Calculations on a complex of a Cl-on-C substitution and a Sc-on-Si substitution (Cl_C–Sc_Si) in 4H-SiC (most stable geometry for each charge state) with DFT-HSE06 (remark: not checked against measurements) yield a formation energy relative to the unstrained crystal at -1.5% hydrostatic volume strain, defect charge 0 of 457 meV, a formation energy relative to the unstrained crystal at +1.5% hydrostatic volume strain, defect charge 0 of -449 meV, a ΔE_form (-2% biaxial strain, (001) plane, q = 0) of 1405 meV, a ΔE_form (+2% biaxial strain, (001) plane, q = 0) of -1440 meV, an E_form(ε = -1%) − E_form(ε = 0), uniaxial σ ∥ [100], q = 0, lowest-energy orientation of 250 meV and an E_form(ε = +1%) − E_form(ε = 0), uniaxial σ ∥ [100], q = 0, lowest-energy orientation of -305 meV.